Computed values

formula  symmetry  case  functional  density of states within about 0.2 eV of the Fermi level [states/eV per atom]
monoclinic BaPdIn(1 1 0) surface  C2/m, monoclinic  8.8 Å film  TM  0.667
trigonal PdNi<sub>2</sub>Au<sub>3</sub>Sn<sub>6</sub>(10-10) surface  P-3m1, trigonal  10.7 Å film  r2SCAN meta-GGA  0.483